DFT results

Q: What does hybrid DFT (HSE06) give for RbBi2F7 in Cmm2?
A: The total magnetic moment per atom is 0.00 μB per atom.

Q: What does r2SCAN+U give for orthorhombic Ni₃K₂F₉ in Cmmm, No. 65?
A: The total magnetic moment per atom is 0.36 μB per atom.

Q: What does r2SCAN+U give for tetragonal VNaO₂ in I4₁/a, No. 88?
A: The total magnetic moment per atom is 0.00 μB per atom.

Task: estimate the DFT (r2SCAN) result for Ta3Ni2C3 in I4/mmm.
Answer: total magnetic moment per atom 0.00 μB per atom

Task: estimate the DFT (r2SCAN) result for monoclinic W₂YLiO₈ in P2, No. 3.
Answer: total magnetic moment per atom 0.00 μB per atom

Q: What does r2SCAN+U give for Rb3V(O2)4 in I-42m?
A: The total magnetic moment per atom is 0.00 μB per atom.

Q: What does DFT-PBE give for cubic Co₄Ni₅Se₈ in F4̄3m, No. 216?
A: The total magnetic moment per atom is 0.00 μB per atom.

Task: estimate the DFT (r2SCAN) result for orthorhombic Li₃Zn₂B₃O₈ in Amm2, No. 38.
Answer: total magnetic moment per atom 0.00 μB per atom

Q: What does DFT-PBE give for hexagonal Ti₂CSb₂ in P6₃/mmc, No. 194?
A: The total magnetic moment per atom is 0.00 μB per atom.

Q: What does r2SCAN+rVV10 give for monoclinic VHfNaSe₄ in Cm, No. 8?
A: The total magnetic moment per atom is 0.00 μB per atom.

Task: estimate the DFT (r2SCAN) result for tetragonal YbBrF in P4/nmm, No. 129.
Answer: total magnetic moment per atom 0.00 μB per atom

Task: estimate the r2SCAN+U result for orthorhombic PdMnKF₅ in Amm2, No. 38.
Answer: total magnetic moment per atom 0.00 μB per atom